compound; space group; case; theory; remark; conduction band minimum below the vacuum level [eV]
Sn₂SSe; Amm2, #38; 2D form, 2 layers; rev-vdW-DF2; doubtful; 3.58
In₂SeS; Pmn2₁, #31; (100)-oriented surface, 6.1 Å film; HSE06@PBE; -; 4.52